Compound; System; Functional; Remark; Result
N interstitial near the amorphous Al2O3/amorphous InGaZn4O7 interface; 1.7 Å from interface 1 on the a-InGaZn4O7 side, q = +3: 1 Al + 2 O neighbours, q = -1: 1 O + 3 Zn neighbours; HISS; "one site in one model; the glass itself may hold the carrier; not converged with the cell's size; its depth differs with its charge; the same calculation in HSE06 missed its lab check"; E(+2/0) − EV, with EV of amorphous InGaZn4O7 2.93 eV
substitutional N on an O site near the amorphous HfO2/amorphous InGaZn4O7 interface; z = 6.5 Å into a-InGaZn4O7 (z = 0 at interface 2), bonding neighbors: 1 Ga, 1 In, 2 Zn; DFT-HSE06; "one site in one model; the glass itself may hold the carrier; includes a wider rearrangement of the stack; not converged with the cell's size; an unsure charge correction; this method missed its lab check"; "E(+5/-1) − EV, with EV of amorphous InGaZn4O7 1.90 eV; CTL (+5/-1) depth below the a-InGaZn4O7 CBM 0.57 eV; E(+5/-1) − EV, with EV of amorphous HfO2 1.93 eV; CTL (+5/-1) depth below the a-HfO2 CBM 3.62 eV"